compound & case & functional & remark & core-level C 1s binding-energy shift (relative to C bonded to 2 H and 2 C in gaseous BuPO3H2, 1.52 and 1.52 Å from its heavy neighbours) [eV] & initial-state part of the C 1s shift (relative to C bonded to 2 H and 2 C in gaseous BuPO3H2, 1.52 and 1.52 Å from its heavy neighbours) [eV] & final-state (screening) part of the C 1s shift (relative to C bonded to 2 H and 2 C in gaseous BuPO3H2, 1.52 and 1.52 Å from its heavy neighbours) [eV] \\
\hline
dried a-SiO2 with strained, exposed Si atoms and 1.4 free OH groups per nm² & C atom (in C4H10O3P; bonded to 2 H and 2 C; C-C 1.52 Å) of reacted BuPO3H2 (split into C4H10O3P (on Si) and H (on O)), coverage 0.69 per nm² & r²SCAN ΔSCF on r²SCAN+rVV10 geometries & not checked against measurements; one small patch, and a learned potential made the glass; the surface is metastable, as it has a lower form; other products may be lower & 0.01 & 0.53 & -0.52 \\